DFT results

- reactant-complex minimum on the gas-phase potential energy surface for Si(OCH3)3(CH2CH2CH3) + Si(O)(OSiH3)3 → Si(OCH2)(OCH3)2(CH2CH2CH3) + Si(OH)(OSiH3)3, doublet; second reactant: a molecular model of a non-bridging oxygen, which is an Si-O radical; surface modeled: silica: r2SCAN-D4//ωB97X-D3(BJ) (remark: not checked against measurements) enthalpy at 298 K relative to the separated reactants -52.6 kJ/mol
- bare Si0.5Ge0.5(100), with buckled dimers (p(2×2)), I atom (in H2ISi; bonded to Si, and to Si of the surface) of reacted SiH2I2 (split into H2ISi (on Ge and Si) and I (on Si)), coverage 0.82 per nm²: PBEsol ΔSCF on r2SCAN+rVV10 geometries (remark: not checked against measurements; one random arrangement of the alloy; other products may be lower) core-level I 3d5/2 binding-energy shift (relative to I bonded to Si in gaseous SiH2I2) -1.08 eV
- gas-phase reaction Zr(NMe2)3(OEt) → Zr(NMe2)3(OH) + C2H4: ωB97M-V//PBE0-D3(BJ) (remark: not checked against measurements) reaction enthalpy at 298 K 62.1 kJ/mol, Gibbs energy of reaction at 298 K and 1 bar 12 kJ/mol, Gibbs energy of reaction at 500 K and 1 bar -25 kJ/mol, Gibbs energy of reaction at 700 K and 1 bar -63 kJ/mol
- reaction Mo((CH3)3CN)2Cl2* + Si(CH3)3* → Mo((CH3)3CN)2Cl* + SiCl(CH3)3* on Mo(110): RPBE//rev-vdW-DF2 activation barrier from the separately adsorbed reactants 1.77 eV
- a-TiO2 (4.1 OH/nm²), reaction O-[C6H11]* + HfCl4 → O-HfCl3* + [C6H11]Cl at a full inhibitor layer of 3-hexyne (bound by hexyne + H* → C6H11*; 2.7 per nm²), surface cell area 1.46 nm², p = 10 Pa: transition-state theory on optB88-vdW//r2SCAN+rVV10 (remark: not checked against measurements; an unconfirmed saddle; one patch of a glass that a learned potential made; with estimated vibrations) log10 of the rate constant of the reaction from the adsorbed state in s⁻¹ (250 °C) -6.3
- Ir(111) with 1.0 F/nm² on the terrace, etch step *IrF3 + *F → IrF4(g) (the Ir is an adatom, and takes F from the terrace), simulation cell with a 1.02 nm² cross-section parallel to the surface: RPBE//r2SCAN+rVV10 (remark: not checked against measurements) reaction energy (to the adsorbed products, before desorption) 0.62 eV, reaction energy (to the adsorbed product in its lowest form found) 0.43 eV
- AlMe3 adsorbed on α-cristobalite SiO2(101) with 4.9 Si-H per nm², intact molecule, surface coverage 0.61 nm^-2: ωB97M-V//r2SCAN+rVV10 (remark: not checked against measurements; counts from the monomer, though the vapour can be largely dimers) adsorption energy (negative if bound) -0.63 eV
- wurtzite AlN doped with 25% La on the cation sites, stress-free, one Al36La12N48 SQS, most favourable unconstrained ferroelectric reversal path identified in a cell of 48 f.u.: HSE06 on r2SCAN+rVV10 geometries (remark: not checked against measurements) switching barrier 46.6 meV per formula unit
- gas-phase reaction NbF5(SMe2) → NbF5 + Me2S: PBE0-D3(BJ) (remark: not checked against measurements) bond dissociation enthalpy at 298 K 84.4 kJ/mol, reaction entropy at 298 K and 1 bar 155 J/(mol K)
- a-InGaZnO4 obtained at a quenching rate of 270 K ps⁻¹, H atom (neighbours Ga at 1.68 Å (which has 4 O), Zn at 1.97 Å (3 O); nearest O at 2.50 and 2.67 Å) at an O vacancy holding one H (charge -1; as H on metal; the missing O was bonded to 1 In, 1 Ga and 2 Zn; nearest metals Ga at 1.9 Å, In at 2.2 Å, Zn at 2.2 Å, Zn at 2.7 Å and Zn at 3.6 Å): HSE06 on r2SCAN geometries (remark: such values missed their lab check, which had only other elements; a learned potential made the glass; it may ionize in a larger cell; metals trap two of the electrons, and in HSE06 such forms are almost never as stable as charge +1) quadrupole coupling C_Q of ²H 0.052 MHz, field-gradient asymmetry η 0.15
- S at the Σ9 (221)[1-10] symmetric tilt grain boundary in fcc Rh, substituting on the most open Rh site, one solute atom per 0.87 nm²: r²SCAN (remark: this method missed its lab check) segregation energy from a substitutional site in bulk Rh (negative if bound) -0.90 eV
- non-crystalline Ga-Zn oxide of metal composition Ga:Zn = 2:1, O atom (bonded to 2 Ga and 1 Zn; 3.88 Å from the defect) at interstitial H (charge +1; as a hydroxyl; nearest metals Ga at 2.4 Å, Ga at 2.5 Å, Zn at 2.8 Å, Zn at 2.9 Å and Zn at 3.3 Å): r²SCAN (remark: not checked against measurements; a learned potential made the glass; includes a lasting rearrangement of the glass; without the cell's charged background, about 0.2 eV higher per unit of positive charge; with the core hole its sign may differ) initial-state O 1s binding-energy shift (relative to its element's mean in the defect-free film) 0.32 eV, initial-state O 1s binding-energy shift (relative to the same atom without the defect) 0.08 eV
- H-Si(100) surface (2×1, 1 H on each dimer atom), etch step (*Si)2(*SiH)CF + HF(g) → (*Si)(*SiH)CHF + *SiF (HF breaking the C-Si back bond; C in place of the reacting Si atom), computational cell spanning 1.18 nm² in the surface plane: transition-state theory on HSE06-D3(BJ)//r2SCAN+rVV10 (remark: r2SCAN+rVV10 missed its lab check on barriers) log10 of the rate of crossing the barrier in s⁻¹ (from the gas at 1 Torr, per free site, 25 °C) -21.6, log10 of the rate of crossing the barrier in s⁻¹ (from the gas at 1 Torr, per free site, 250 °C) -11.0, log10 of the rate of crossing the barrier in s⁻¹ (from the gas at 1 Torr, per free site, 600 °C) -5.3, log10 of the rate constant of crossing the barrier in s⁻¹ (from the adsorbed state, 25 °C) -16.8, log10 of the rate constant of crossing the barrier in s⁻¹ (from the adsorbed state, 250 °C) -4.3, log10 of the rate constant of crossing the barrier in s⁻¹ (from the adsorbed state, 600 °C) 2.4
- gas-phase electron-impact dissociative ionization OsCl4 + e⁻ → Cl⁺ + OsCl3 + 2e⁻: PBE0-D3(BJ)//ωB97X-D3(BJ) (remark: not checked against measurements; a ground state's spin is unsure) thermochemical threshold energy at 0 K 15.87 eV
- amorphous indium gallium zinc oxide with an atomic ratio of In:Ga:Zn = 1:4:1, Ga atom (neighbours O at 1.79, 1.83 and 1.89 Å; H at 1.65 Å; nearest metal Ga at 3.17 Å; 1.65 Å from the defect) at an O vacancy holding one H (charge 0; as H on metal; the missing O was bonded to 2 Ga and 1 Zn; nearest metals Ga at 1.7 Å, Ga at 2.0 Å, Zn at 2.2 Å, Ga at 3.3 Å and Ga at 3.3 Å): r²SCAN (remark: not checked against measurements; a learned potential made the glass; it may ionize in a larger cell; this method's Ga and In couplings were 30 to 70% too small in two measured radicals; the isotropic part lacks core polarization; this form is never the stable one in HSE06) isotropic ⁶⁹Ga hyperfine coupling 693 MHz, principal ⁶⁹Ga hyperfine value (smallest in size) 656 MHz, principal ⁶⁹Ga hyperfine value (middle in size) 659 MHz, principal ⁶⁹Ga hyperfine value (largest in size) 763 MHz
- aqueous Si-O scission with F⁻ as the etching species (SiF3-OSi(OH)3 cluster for SiO2), 3 additional explicit water molecules, 1 M etchant, associative pathway, not the lowest path found: DLPNO-CCSD(T)/CBS//B3LYP-D4 plus ωB97M-V/SMD solvation (remark: this method missed its lab check; rough, as a constrained structure stands in for a saddle) Gibbs energy barrier at 25 °C (largest rise from the reactants or any minimum reached first) 65.1 kJ/mol
- HfZrO4 in P-1, H on O's site, an ordered alloy, on the 2i site with 1 Hf + 2 Zr + 1 O neighbours at a mean 2.20 Å: r2SCAN with HSE06 band edges + a polaron self-interaction correction (remark: the carriers may be the host's own; a charge may not be stable; such peaks were too low in GaN; this method missed its lab check on levels) emission peak if radiative (hole capture at charge 0) 4.05 eV
- aqueous conversion of [Hf(HO2)(OH)3(H2O)2] (pentagonal bipyramidal, singlet, ligand bound by 1 O and 1 OH, protonated at coordinated O) to [Hf(O2)(OH)2(H2O)3] (pentagonal bipyramidal, singlet, ligand bound by 2 O), balanced by liquid water; ligand, in any protonation state: peroxide: ωB97M-V/SMD//B3LYP-D4 with 12 explicit outer waters and a learned potential's vibrations (remark: not checked against measurements; unsure by about 10 kJ/mol) standard Gibbs energy change at 25 °C 2.0 kJ/mol
- monoclinic ZrO2 in P21/c, C on O's site next to a vacancy of O, charge -1, spin 1/2, on the O site with 4 Zr at a mean 2.21 Å and the O site with 3 Zr at a mean 2.09 Å, about C1 symmetry, nucleus: Zr with 5 O at 2.11 to 2.20 Å and 1 C at 2.12 Å, 4.15 Å from the atom with the most spin: HSE06 (remark: hardly checked against measurements for such a metal; much of the isotropic part may be the PAW potential's error; the isotropic part is numerically unsure by about 3 MHz; the orbital term is left out, and may be large; the isotropic part lacks core polarization) principal ⁹¹Zr hyperfine value (smallest in size) 2.24 MHz, principal ⁹¹Zr hyperfine value (middle in size) -4.30 MHz, principal ⁹¹Zr hyperfine value (largest in size) -16.5 MHz
- aqueous half-reaction [Te(OH)6] + 2 H⁺ + 2 e⁻ ⇌ [TeO(OH)2(H2O)2] + H2O: ωB97M-V/SMD//B3LYP-D4 with 12 explicit outer waters (remark: the method's mean absolute error on like measurements is 0.19 V) standard reduction potential vs SHE 0.92 V
- ZnTe in F-43m, extrinsic stacking fault on (111), repeated every 57 Å: r²SCAN (remark: not checked against measurements) calculated band gap without the fault 1.797 eV
- gas-phase reaction In(vinyl)Cl2 → InHCl2 + C2H2: ωB97M(2)//PBE0-D3(BJ) (remark: not checked against measurements) activation enthalpy at 298 K (one step) 256.4 kJ/mol
- electron attachment to an isolated SiCl3(OH) molecule with dissociation into neutral SiCl3 and the OH⁻ anion: B2GP-PLYP-D3(BJ)//ωB97X-D3(BJ) (remark: not checked against measurements) thermochemical threshold energy at 0 K 3.73 eV
- bare AlN(10-10), surface Al atom (bonded to 3 N, and to C of the adsorbate; 0.2 Å above the adsorbate-free surface's top heavy atom) beside reacted AlMe2Cl (split into CH3AlCl (on Al and N) and CH3 (on Al)), coverage 1.08 per nm²: PBEsol ΔSCF on r2SCAN+rVV10 geometries (remark: its lab check passed, but had no case like this; other products may be lower) core-level Al 2p3/2 binding-energy shift (relative to the substrate's own line) 0.06 eV
- oxygen-deficient ferroelectric o-phase Hf0.75Zr0.25O2 (Pca2_1), uncompensated, O-site vacancy fraction 6.25%, σ = 0, single SQS configuration, Hf24Zr8O60: r2SCAN+rVV10 (remark: not checked against measurements) Hill bulk modulus 209 GPa, Hill shear modulus 110 GPa
- the aqueous equilibrium [In(H2O)6]³⁺ + C3H5O3⁻ ⇌ [In(C3H5O3)(H2O)4]²⁺ + 2 H2O, ligand, in any protonation state: L-lactate: ωB97M-V/SMD//B3LYP-D4 with no outer waters (remark: this method missed its lab check; the method's mean absolute error on like measurements is 8.1 log units) log10 of the binding constant at 25 °C 9.7, standard Gibbs energy of reaction at 25 °C -55.6 kJ/mol
- gaseous Ga(OAc)2, name: bis(acetato)gallium: binary-encounter-Bethe (BEB) theory on Hartree-Fock orbitals with an ωB97M-V threshold (remark: not checked against measurements) peak total electron-impact ionization cross section 15.8 Å², electron energy at the peak of the ionization cross section 92 eV
- O vacancy holding one H in amorphous Ga-Zn oxide (Ga:Zn = 5:1), total charge -1, r(H–Ga)₁ = 1.63 Å, r(H–Ga)₂ = 1.81 Å, r(H···O) = 2.31 Å to the nearest O: r²SCAN (remark: a learned potential made the glass; this method's wavenumbers just missed their lab check) highest harmonic wavenumber of H 1634 cm-1, Bader charge of H -0.45 e
- one Fe atom on a free-standing graphene monolayer with a divacancy and 4 substitutional O at its rim: r2SCAN+rVV10 (remark: not checked against measurements; a lower path may be missing; a trap on the path costs more to leave; assumes that the spin changes freely) barrier to pass through the sheet from where it lands 1.03 eV
- a-Al2O3 (7.2 OH/nm²), reaction AlMe3 → AlMe2* + Me* (AlMe3 = trimethylaluminium), surface cell area 1.11 nm², p = 10 Pa: transition-state theory on r2SCAN+rVV10 (remark: this method missed its lab check on sticking probabilities; includes a surface proton's move; one patch of a glass that a learned potential made; other bonds change too; the product can fall back, so it assumes a further step that takes 1 s; the slab has a lower form; with estimated vibrations) log10 of the net rate per site in s⁻¹, ignoring competing reactions (150 °C) 0.2, log10 of the net rate per site in s⁻¹, ignoring competing reactions (250 °C) -0.1, log10 of the net rate per site in s⁻¹, ignoring competing reactions (350 °C) -0.6, log10 of the net rate per site in s⁻¹, ignoring competing reactions (450 °C) -2.4
- wurtzite AlN alloyed with Zn and Hf at 8.33% and 8.33% of the cation sites, respectively, (0001) film, ε_xx = ε_yy = +2%, single SQS cell (Al40Zn4Hf4N48), single ferroelectric domain: PBEsol (remark: not checked against measurements) elastic constant C11 312 GPa, elastic constant C12 117 GPa, elastic constant C13 113 GPa, elastic constant C33 243 GPa, elastic constant C44 106 GPa
- an O vacancy with added NH near the interface of amorphous Al2O3 on amorphous InGaZn4O7, 0.2 Å into the amorphous Al2O3 from interface 1: HSE06 (remark: one site in one model) net spin moment (charge state 0) 0.00 μB